Calculated properties

formula	symmetry	case	functional	remark	result
uncovered (111) face of palladium	-	adsorbed atomic H, coverage = 0.95/nm2	r2SCAN on r2SCAN+rVV10 geometries	-	work function after adsorption 5.30 eV
Na_W substitutional defect in amorphous W64B20N16	-	averaged over sites	r2SCAN	not checked against measurements; a learned potential made the glass; only 2 sites gave a value; sites were chosen for an easy hop of the host's atom	E_bind to an adjacent W vacancy (> 0 for attraction) 0.77 eV
reaction Co(CF3)(CO)3(g) + e⁻ → Co(CO)3(g) + CF3⁺(g) + 2e⁻	-	-	PBE0-D3(BJ)//ωB97X-D3(BJ)	not checked against measurements; the double hybrid and the other functionals disagree; a ground state's spin is unsure	thermochemical reaction threshold ΔE(0 K) 10.88 eV
cubic Al3InP4	No. 215	substitutional zinc impurity at the aluminum site (Zn_Al), atomically ordered alloy	r2SCAN with HSE06 band edges	may be too deep; a charge may not be stable; the host's gap may be too narrow; only probably shallow; this method missed its lab check	(0/-1) CTL above the VBM 0.20 eV; (0/-1) CTL below the CBM 2.20 eV
adsorbed Mo monomer on ML 1T-HfSe2	-	-	HSE06+D3(BJ)//r2SCAN+rVV10	the same calculation in r2SCAN+rVV10 missed its lab check on metal adatoms	adsorption energy relative to the free atom (negative = bound) -3.014 eV
B_Mo substitutional defect in amorphous MoN	-	averaged over sites	r2SCAN	not checked against measurements; a learned potential made the glass; the glass settled further at some sites	substitutional formation energy referenced to bulk B and bulk Mo 0.92 eV
O vacancy near the interface of amorphous Al2O3 on single-layer WSe2	-	distance to interface 2 = 4.9 Å, in a-Al2O3, Al coordination number 3	TASK	one site in one model; a metastable level in HSE06; the same calculation in HSE06 missed its lab check	E(+1/0) − E_v, 1L-WSe2 0.70 eV
α-cristobalite SiO2(101) with a single-silanol density of 4.9 nm⁻²	-	band of the O-H stretch of OH bonded to Hf (one mode per cell) at the reacting site after the step O-HfI3* + H2O → O-HfI2(OH)* + HI (earlier: HfI4 binds at O-H and loses I as HI), cell area 1.6 nm²	rev-vdW-DF2	not checked against measurements; the product may have lower forms	IR intensity per cell with the field normal to the surface 15 km/mol
DD process e⁻ + AlCl3(NC5H5) → AlCl3⁻ + NC5H5⁺ + e⁻ in the gas phase	-	py: pyridine	CCSD(T)//ωB97X-D3(BJ)	not checked against measurements	thermochemical reaction threshold ΔE(0 K) 9.63 eV
adsorbed H on the (111) surface of ferromagnetic Ni	-	5 H adatoms per cell (10.5 nm⁻²), the most weakly bound one in its preferred site while the rest remain adsorbed	rev-vdW-DF2	-	H vibrational frequency (lowest of three modes, frozen lattice) 917 cm⁻¹; H vib. freq. (fixed host, 2nd highest of 3 modes) 929 cm⁻¹; H vibrational frequency (highest of three modes, frozen lattice) 1162 cm⁻¹
additional silicon atom in the amorphous NbN matrix	-	initially placed in the largest voids and relaxed, averaged over sites	r2SCAN	a learned potential made the glass	Bader charge of Si at the transition state of the easiest hop 0.85 e; Bader volume of Si at the saddle point of the lowest-barrier hop 13.2 Å3; magnetic moment of Si at the easiest hop's saddle 0 μB; Si nearest-neighbor distance in the transition state of the easiest hop 1.85 Å
gas-phase ligand-exchange TS for RuOF4 + SiH2Cl2 → RuH(O)F3 + SiHCl2F	-	on the singlet surface	ωB97X-D3(BJ)	-	distance between the Si and F atoms of the bond being made 2.04 Å; forming-bond Si-F Mayer BO 0.36
the reaction MoCpN(CO)* → MoCpN* + CO* on Mo(110) precovered with 10.7 O per nm²	-	1.12 nm² cell	rev-vdW-DF2	this method missed its lab check on clean surfaces' barriers; the layer rearranges into a higher form than its reference, and a lower one may exist; the layer has a lower arrangement that the search missed; the barrier may be far too high, as the path may not begin at the reactant's lowest pose	E_TS − E_IS, with the adsorbed reactant as initial state 1.47 eV
gas-phase dissociation MoMeCl5 → MoMeCl4 + Cl	-	-	CCSD(T)//ωB97X-D3(BJ)	not checked against measurements; some of this molecule's thresholds have a large triples correction	dissociation energy at 0 K 1.36 eV
sublimation 1/2 Zn2(C9H20N3)2(hmds)2(s) → ZnC15H38N4Si2(g) (C9H20N3 has SMILES CCN(CC)C(=[N-])N(CC)CC)	-	crystal of discrete molecules packed in P-1, 2 f.u. in the primitive cell	r2SCAN-D4//rev-vdW-DF2	the same calculation in rev-vdW-DF2 missed its lab check on differences between like compounds	electronic energy change on sublimation (no vibrational terms) 180.0 kJ mol⁻¹; estimated sublimation enthalpy ΔH_sub at 298 K (static ΔE_sub − 2RT) 175.0 kJ mol⁻¹
diffusion of the pair of substitutional S and a vacancy on Si sites along the coincidence interface of tetragonal WSi2(110) with Ta-terminated WC-type TaN(0001)	-	4:9 surface unit cells, twist angle 0.2°, in-plane strain in TaN of 3.1% and 2.3%	RPBE	the same calculation in r2SCAN missed its lab check; an idealized interface	point-defect segregation energy from bulk WSi2 (negative if exothermic) -1.93 eV
low-density a-InGaZnO4 (ρ = 4.75 g/cm³)	-	In atom (neighbours O at 2.10, 2.11, 2.28, 2.29 and 2.32 Å; H at 1.90 Å; nearest metal In at 3.00 Å; 1.9 Å from the defect) at an O vacancy holding one H (charge 0; as H on metal; the missing O was bonded to 2 In and 1 Zn; nearest metals In at 1.6 Å, Zn at 2.4 Å, In at 2.4 Å, Ga at 3.0 Å and In at 3.7 Å)	LAK on r2SCAN geometries	a learned potential made the glass; it may ionize in a larger cell; this form is never the stable one in HSE06	site-projected s spin magnetisation (PAW sphere) 0.024 electrons; spin-up minus spin-down p occupancy of the atom's PAW sphere 0.021 electrons; spin-up minus spin-down d occupation in the atom's PAW sphere 0.007 electrons
cleavage of the Si–N bond by HF in water for the SiF3-NHBH2 cluster model of SiBN	-	with 3 extra explicit water molecules and 1 M etchant, via an associative route	DLPNO-CCSD(T)/CBS//B3LYP-D4 plus ωB97M-V/SMD solvation	this method missed its lab check; ωB97M-V's Si-N barriers are far below those from measured etch rates	largest free energy barrier at 25 °C measured from the reactants or any preceding minimum 48.7 kJ mol⁻¹; base-10 logarithm of the per-bond Eyring rate in s⁻¹ at 25 °C and an etchant concentration of 1 mol L⁻¹ 4.3
4H-SiC	-	substitutional mercury impurity at the silicon site (Hg_Si), 4H polytype, charge 0, spin 1, on the hexagonal site of Si, about Cs symmetry, nucleus: Si with 4 C at 1.86 to 1.89 Å, 3.8 Å from the atom with the most spin, mean of 2 alike	PBEsol on HSE06 geometries	rough, as it's sensitive to the k-mesh; the isotropic part lacks core polarization	isotropic HFCC of ²⁹Si 7.00 MHz; axial component b of the ²⁹Si hyperfine tensor (A∥ = a + 2b) -0.76 MHz
amorphous In-Ga-Zn oxide (In:Ga:Zn = 1:2:1)	-	Zn atom (bonded to 3 O and 1 H; to 4 O without the defect; 1.67 Å from the defect) at an O vacancy holding one H (charge -1; as H on metal; the missing O was bonded to 1 In, 1 Ga and 1 Zn; nearest metals Zn at 1.7 Å, Ga at 1.9 Å, In at 2.6 Å, Ga at 3.0 Å and Ga at 3.4 Å)	HSE06 on r2SCAN geometries	such values missed their lab check; a learned potential made the glass; it may ionize in a larger cell; metals trap two of the electrons, and in HSE06 such forms are almost never as stable as charge +1	zinc-67 quadrupolar coupling C_Q -11.5 MHz
cubic GaAs	-	substitutional tungsten impurity at the gallium site (W_Ga), total spin moment of 2 μB in the +1 charge state and 1 μB in the 0 charge state	HSE06	the spin is unsure; from an extrapolated curve; such barriers missed their lab check, and real ones can be far lower	E_b,n (classical, CC diagram, q = +1 before capture) 0.44 eV
Sc(Me-amd)Cp2 adsorbed on Al/Sc-terminated Al3Sc(111) precovered with 2.0 (Cp) per nm²	-	2.03 nm² cell, Me-amd: N,N'-dimethylacetamidinate	optB88-vdW//rev-vdW-DF2	the same calculation in rev-vdW-DF2 missed its lab check on clean surfaces	adsorption energy E_ads (negative = bound) -1.31 eV; coverage-induced change in adsorption energy from the clean surface (positive if weaker) 0.01 eV
amorphous indium gallium oxide with an atomic In:Ga ratio of 3:1	-	O atom (bonded to 3 In and 2 Ga at 2.00 to 2.59 Å), defect-free quenched configuration #7	LAK on r2SCAN geometries	such values missed their lab check; a learned potential made the glass	¹⁷O quadrupole coupling C_Q (eQV_zz/h) 2.20 MHz
hydroxylated m-HfO2(-111), OH_t = 2.3 nm⁻² and OH_br = 2.3 nm⁻² (t = terminal, br = bridging)	-	reaction O-H* + HfI4 → O-HfI3* + HI (first ligand exchange), 1.31 nm² surface cell	ωB97M-V//r2SCAN+rVV10	r2SCAN+rVV10 missed its lab check on barriers; a higher saddle may lie on the way; a lower path may exist; other bonds change too; the path ends above the lowest product, and the step's own rise may be far lower	energetic span δE, max(E_j − E_i) with state j after state i, desorption included 1.44 eV